Calculated properties

Al₅As₂PSb₂ (space group R3m)
functional: HISS
calculated smallest direct gap: 1.655 eV

defect chalcopyrite magnesium gallium selenide
functional: HSE
mean electron mass: 0.20 electron masses

Zr2Ti2Pd3PtSi4 (space group Fmm2)
functional: GGA-PBEsol
remark: doubtful
static permittivity: 23.5

Be₂MgS₄Zn (space group P-42m), -1% biaxial strain in the (001) plane
functional: SOGGA
remark: without LO-TO splitting
top optical phonon: 575 cm⁻¹

AlAuPd₂ (space group P4/mmm)
functional: DFT-LDA
volume: 14.4 Å³ per atom

CoGeTi (space group P-62m), +2.4% biaxial strain in the (0001) plane
functional: PET-OMat-S (machine-learned potential)
energy relative to the unstrained cell: 8.888 meV/atom
mean in-plane stress, positive in tension: 3.752 GPa

B₂NP (space group R3m)
functional: WC
volume: 8.8 Å³ per atom

Mo₄W₅ (space group I4/mmm), at 2.5 GPa
functional: GGA-PBEsol
lowest optical phonon at the zone centre (negative if imaginary): 120.7 cm⁻¹